First-principles data

1. LaTiPt2Ga [No. 119]: PBEsol ρλ perpendicular to the c-axis 12.68 10⁻¹⁶ Ω m², ρ_0λ along c 50.07 10⁻¹⁶ Ω m², VRH Poisson's ratio 0.402, v_L (polycrystal) 3.949 km s⁻¹, transverse sound velocity v_t of the polycrystalline aggregate 1.600 km s⁻¹, elastic-constant Debye temperature T_D 200.5 K
2. BaMgOPo [No. 186]: PBEsol+U cell volume per atom 27.7 Å^3/atom